compound; space group; case; method; remark; result
Sc₂Cu₂Sn intermetallic; Cmmm, no. 65; (1 1 0)-oriented surface, 3.9 Å film; r2SCAN; -; surface formation energy 1.53 J/m2
ordered PbS₀.₂₅Se₀.₇₅; Pmm2, no. 25; neutral missing Pb atom (site 1 of 3), 32-atom cell, from the pure elements; r2SCAN; doubtful: it includes the strain energy of another functional's geometry; defect formation enthalpy ΔHf 2.58 eV
wolframite-type ScTaO₄; -; Hf replacing Sc, 1 in 4; DD-RSH-CAM; doubtful: the moment doesn't fit the electron count, so bands are partly filled on this k-mesh; "computed largest eigenvalue gap in the neighborhood of the Fermi level 6.209 eV; computed energy gap between occupied and unoccupied states 0.000 eV; net spin magnetisation per cell 0.750 Bohr magnetons; largest atomic spin magnetic moment 0.165 Bohr magnetons"
VNi₃ intermetallic; Pmmn, no. 59; (1 0 0)-oriented surface, 4.0 Å film; LDA; doubtful: it includes the strain energy of another functional's geometry; surface formation energy 2.94 J/m2